WCu4Al3 in P4/mmm, (110) surface, 9.7 Å film / SOGGA / work function: 4.4 eV
TaRh2 in Cmcm, No. 63, (0 0 1) facet, 3.9 Å thick / HSE / work function: 4.7 eV
full-Heusler NbNi2Ga, (1 1 0) facet, 8.4 Å thick / GGA-PBEsol / work function: 4.4 eV
MnPt2Al, (110) film, about 12 Å thick, with Ga for the outermost Al / r²SCAN / work function: 4.6 eV
MoIr2Co in I4/mmm, No. 139, (1 0 0) facet, 3.8 Å thick / vdW-DF-cx / work function: 4.8 eV
Sc4RuCu2Ga in R-3m, No. 166, (10-10) facet, 6.6 Å thick / BEEF-vdW / work function: 3.6 eV
V3Zn2N in P4132, No. 213, (0 0 1) facet, 8.1 Å thick / HSE (remark: doubtful: the k-mesh, or the interpolation on it, may be too coarse) / work function: 4.1 eV
Au3SbBi2 in Cmcm, (100) surface, 20.4 Å film / BEEF-vdW / work function: 4.4 eV
HfZr2C3, (10-10) film, about 11 Å thick ({211} on the underlying cubic axes), with Si for the outermost C / GGA-PBEsol / work function: 4.1 eV
Hf2PtGe2 in C2/m, No. 12, (0 1 0) facet, 4.0 Å thick / GGA-PBEsol / work function: 4.5 eV
BaSrGe3 in Cmcm, (001) surface, 4.2 Å film / r²SCAN / work function: 2.9 eV
TiPd4 in I4/m, No. 87, (1 1 0) facet, 13.1 Å thick / r²SCAN / work function: 4.4 eV